Calculated properties

Co2Ge (dicobalt germanide) [P4/nmm], point defect In_{Ge}, substitution level 1/8 by PBEsol => unit-cell edge length a 3.509 angstrom, lattice constant c 5.897 angstrom, mean distance between the dopant and its 9 nearest neighbours 2.571 angstrom, volume change per atom 2.270 %
Nb3Au2 [I4/mmm], point defect Cr_{Nb} (next to 5 Au and 9 Nb), substitution level 1/15 by PBEsol => unit-cell edge length a 3.358 angstrom, lattice constant c 15.15 angstrom, mean distance between the dopant and its 14 nearest neighbours 2.979 angstrom, volume change per atom -1.058 %
RhTeBr, point defect S_{Br} in a sheet, substitution level 1/12 by HSE06 => unit-cell edge length a 3.736 angstrom, cell parameter along the b axis 6.722 angstrom, thickness t measured between outermost atomic centres 3.016 angstrom, mean distance between the dopant and its 3 nearest neighbours 2.337 angstrom, areal strain based on area per atom -0.258 %
AgCd2GaO4 [I-42m] by r2SCAN => unit-cell edge length a 5.182 angstrom, lattice constant c 8.828 angstrom